Calculated properties

| compound | case | method | remark | EB(Ti 2p3/2) − EB(substrate Ti 2p3/2) [eV] |
|---|---|---|---|---|
| bare (100) face of TiN | surface Ti atom (bonded to 5 N, and to Xe of the adsorbate; 0.1 Å below the adsorbate-free surface's top heavy atom) beside reacted XeF2 (split into Xe (on Ti) and 2 × F (on Ti)), θ = 0.86 nm⁻² | PBEsol ΔSCF on r2SCAN+rVV10 geometries | its lab check passed, but had no case like this; other products may be lower | 0.05 |